First-principles data

DFT-r2SCAN gives ScRh6Ir (P4/mmm) an electronic DOS at the Fermi energy of 0.99 per eV per atom.

DFT-r2SCAN predicts that La<sub>2</sub>Ir<sub>12</sub>P<sub>7</sub> (#174) has an electronic DOS at the Fermi energy of 0.55 per eV per atom.

DFT-r2SCAN predicts that Ti3Pd2Al3 (Pmmm) has an electronic DOS at the Fermi energy of 0.54 per eV per atom.

DFT-r2SCAN predicts that SrMg<sub>4</sub>Ir (#51) has an electronic DOS at the Fermi energy of 0.48 per eV per atom.

DFT-r2SCAN predicts that La3MgPt2AuIn2 (Amm2) has an electronic DOS at the Fermi energy of 0.72 per eV per atom.

DFT-r2SCAN predicts that Zr<sub>4</sub>Co<sub>3</sub>Ga<sub>16</sub> (#123) has an electronic DOS at the Fermi energy of 0.34 per eV per atom.

DFT-r2SCAN predicts that PuNiIr (#74) has an electronic DOS at the Fermi energy of 1.17 per eV per atom.

DFT-r2SCAN predicts that Rh<sub>3</sub>ZnGa<sub>2</sub> (#123) has an electronic DOS at the Fermi energy of 0.22 per eV per atom.